DFT results

| Formula | Symmetry | Method | Remark | Hole mass (harmonic mean over directions) [m_e] |
|---|---|---|---|---|
| K2Li2TiS4 | C222 | r2SCAN | - | 1.108 |
| InGaSSe | P6₃mc, No. 186 | rVV10 | doubtful: the gap is so narrow that the bands may be inverted | 0.226 |
| MgCdZnSe3 | P63mc | r2SCAN+rVV10 | - | 0.507 |
| TlRbHgTe | F4̄3m, No. 216 | SCAN | - | 1.026 |
| Rb₂GeF₂Cl₄ | I4/mmm, No. 139 | r2SCAN | doubtful | 1.443 |
| CaNbOsGa | F4̄3m, No. 216 | LAK | - | 0.898 |
| CsRb2BiF6 | R3 | GAM | doubtful | 3.641 |
| CaInAlCl4F2 | C2 | HSE06 | doubtful | 3.199 |